* MgFeO4B warwickite: r2SCAN+U compression modulus 156 GPa
* Rb3Na(SeO3)2 [P-3m1]: r²SCAN average Bader volume of Rb 25.9 Å³, average Bader volume of Na 8.9 Å³, average Bader volume of Se 20.5 Å³, average Bader volume of O 17.4 Å³
* perovskite RuPrO3: r²SCAN (remark: 4f levels left out; 4f moments left out) dE_g/dP -9.7 meV/GPa, theoretical derivative of the band gap with respect to ln V 1.90 eV, theoretical dE_g^dir/d ln V 1.76 eV, logarithmic derivative of the magnetic moment with respect to volume 0.68, modulus of hydrostatic compression 195 GPa
* orthorhombic AuYBaTeSe2 [Cmcm]: r2SCAN+rVV10 ΔE_hull 96 meV per atom, atomisation energy per atom 4.67 eV atom⁻¹, density 6.80 g/cm³, formation energy per atom including spin-orbit coupling -1.621 eV atom⁻¹
* rhombohedral RbBiS2O8 [R-3]: r²SCAN average Bader volume of Rb 26.1 Å³, average Bader volume of Bi 17.7 Å³, average Bader volume of S 3.6 Å³, average Bader volume of O 16.7 Å³
* Mg3NbPd12 [P4/mmm]: r²SCAN unscreened intraband plasma energy 3.71 eV, smallest principal Drude plasma energy ħω_p 3.09 eV, lowest-energy plasmon 8.13 eV, plasmonic quality factor −ε1/ε2 at 633 nm 0.29, opaque-surface solar absorptance α_sol 37 %, visible light transmittance of a 10 nm film 19 %
* monoclinic Cu5GdBa2S6 [C2/m]: r²SCAN spacing between the uppermost valence band and the next one of like spin 0.07 eV
* monoclinic HfRb3F7 [Cm]: HSE06 theoretical direct band gap 8.05 eV, bandgap calculated with spin–orbit coupling (SOC) 8.05 eV, theoretical minimum direct band gap with spin-orbit coupling 8.06 eV